First-principles data

## K2Lu2HfO6 (space group C2/m, No. 12)
DFT-r2SCAN results
⟨γ⟩_Wulff: 0.68 J m⁻²
area fraction of the dominant facet family in the Wulff shape: 40 %
flatness of the Wulff polyhedron: 1.79
particle elongation (Gibbs–Wulff construction): 1.05
particle sphericity from the Wulff construction: 0.81
formation energy at a particle size of 5 nm: -3.127 eV/atom

## ordered Mg0.75Zn0.25Se (space group P-43m, No. 215), (331) facet
DFT-r2SCAN results
specific surface energy: 0.66 J m⁻²

## AuHf30SbC15TeBr28 (space group Cm, No. 8)
DFT-r2SCAN results
cell volume per atom: 23.5 Å^3/atom

## Pt7AuO15F (space group P3_1, No. 144), (10-11) facet
DFT-r2SCAN results
specific surface energy: 1.34 J m⁻²

## Re5Al8 (space group I4/mmm, No. 139)
DFT-r2SCAN results
crystallographic density D_x: 10.26 g/cc
energy of cohesion: 5.42 eV/atom
D(E_F): 0.537 per eV per atom

## TaAgAu (space group P4/nmm, No. 129), (001) facet
DFT-r2SCAN results
WF: 3.44 eV

## ordered NbSe1.5S1.5 (space group P-1, No. 2)
DFT-r2SCAN results
ΔH_f: -0.83 eV/atom

## MgFeIr2 (space group Fm-3m, No. 225)
DFT-r2SCAN results
bulk modulus K: 211 GPa

## Hf2SbN2 (space group C2/m, No. 12)
DFT-r2SCAN results
elastic shear modulus: 47 GPa
E-modulus: 123 GPa

## Hf3Sn7O20 (space group P2/m, No. 10)
DFT-HSE06 results
ΔH_f: -2.26 eV/atom

## Tm2Ru2Sn (space group P4/mbm, No. 127), (201) facet
DFT-r2SCAN results
adsorption energy of intact N2 (r²SCAN): -1.45 eV

## MgZn2-type YRu2, (21-30) facet
DFT-r2SCAN results
WF: 3.64 eV